First-principles data

Calculations on a (11-20) film of Ir2CoAl (about 8 Å thick, with Ag for the outermost Al) with BEEF-vdW yield a density of states within about 0.2 eV of the Fermi level of 1.109 states/eV per atom, a spin polarisation near the Fermi level of -19.79 % and a largest spin moment on one atom of 1.603 μB.

Calculations on Sc4NiCu2Ga [R-3m] with HSE06 yield a density of states within about 0.2 eV of the Fermi level of 0.558 states/eV per atom.

Calculations on the (100) surface of Fe3Pt4Ni2 [C2/m] (t_film = 11.8 Å) with PBEsol yield a density of states within about 0.2 eV of the Fermi level of 1.056 states/eV per atom and a spin polarisation near the Fermi level of -45.36 %.

With LDA, we obtain for the (001) surface of IrIn2O6 [P4_2/mnm] (t_film = 4.9 Å) a density of states within about 0.2 eV of the Fermi level of 0.717 states/eV per atom and a largest spin moment on one atom of 0.000 μB.